DFT results

Formula & Space group & System & Functional & Result \\
\hline
IrSc3Si3(101) slab & Pnma, orthorhombic & - & r2SCAN & work function 3.6 eV \\
NbTa3B(101) slab & Cmcm, orthorhombic & - & r²SCAN+rVV10 & surface energy 3.1 J/m² \\
MnGaAl2 & P42/mnm & - & Meep, on r²SCAN & wire-grid extinction ratio at 365 nm 49.7 dB; wire-grid transmittance at 365 nm 60 % \\
TaHf3N2(112) slab & Cmcm, orthorhombic & - & r2SCAN & work function 3.4 eV \\
Pd5Cd2In & I4/mmm & (116) surface & r²SCAN+rVV10 & work function 4.4 eV \\
Ti3WC4 & I4/mmm & - & the bands' velocities (r²SCAN, with PBEsol's spin-orbit correction) & plasma energy in r2SCAN, with any correction for spin-orbit coupling 5.21 eV \\
BiNa5O5 & C2/m, monoclinic & - & r2SCAN & shear modulus 43 GPa; Young's modulus 106 GPa \\
Nb2ZrC3 & Immm, orthorhombic & - & r2SCAN & volume 12 Å³ per atom \\